Simulation summary

optB88-vdW predicts that the (0001) surface of Mo3 Ta4 (space group R-3m) (13.1 Å film) has a N(E) within ~0.2 eV of EF of 0.858 states/eV per atom. PBEsol predicts that a neutral vacant P site (VP) (site 4 of 4) in B1 Ga1 In2 P4 (space group Pm) (32-atom cell) (remark: doubtful) has a total spin moment per cell of 0.478 μ_B and a largest atomic spin magnetic moment of 0.049 μ_B.